RPBE//r2SCAN+rVV10 gives the reaction AlBr* + F* + SiBr4(g) → AlBr2* + SiFBr3(g) at a top Al atom (originally bonded to 3 F and 3 O) on fluorine-passivated α-Al2O3(0001) with 10.2 fluorine atoms per nm² (in a rebuilt form of the surface, 1.37 nm² cell) (remark: not checked against measurements; the starting site has a lower form; the surface has many rebuilt forms, and lower ones may exist) a reaction energy for uptake of the ligand of 0.00 eV.